amorphous indium gallium zinc oxide with an atomic ratio of In:Ga:Zn = 2:1:3, Zn atom (bonded to 5 O; 3.52 Å from the defect) at interstitial H (charge +1; as a hydroxyl; nearest metals In at 2.4 Å, Zn at 2.4 Å, Zn at 2.5 Å, Zn at 2.6 Å and Zn at 2.7 Å) | HSE06 on r2SCAN geometries (remark: such values missed their lab check; a learned potential made the glass) | ⁶⁷Zn C_Q 15.4 MHz
amorphous In-Zn oxide (In:Zn = 2:1), Zn atom (bonded to 5 O; to 4 O without the defect; 3.49 Å from the defect) at an O vacancy (charge 0; the missing O was bonded to 3 In; nearest metals In at 1.3 Å, In at 1.7 Å, In at 3.4 Å, Zn at 3.5 Å and In at 3.5 Å) | DFT (r2SCAN) (remark: such values missed their lab check; a learned potential made the glass; the structure isn't a minimum in HSE06; it may ionize in a larger cell; includes a lasting rearrangement of the glass) | ⁶⁷Zn C_Q -20.5 MHz | ηQ 0.56
amorphous In-Zn oxide (In:Zn = 1:2), Zn atom (bonded to 4 O; 3.27 Å from the defect) at an O vacancy holding one H (charge +1; as H on metal; the missing O was bonded to 2 In and 2 Zn; nearest metals Zn at 1.9 Å, In at 2.1 Å, In at 2.2 Å, Zn at 2.7 Å and Zn at 3.4 Å) | LAK on r2SCAN geometries (remark: such values missed their lab check; a learned potential made the glass; includes a lasting rearrangement of the glass) | ⁶⁷Zn C_Q 13.3 MHz
amorphous Ga-Zn-O with Ga:Zn = 1:5, Zn atom (bonded to 4 O at 1.96 to 2.01 Å), sample 6, generated by quenching, no defect introduced | LAK on r2SCAN geometries (remark: such values missed their lab check; a learned potential made the glass; the sign means little, as η is near 1) | ⁶⁷Zn C_Q -11.5 MHz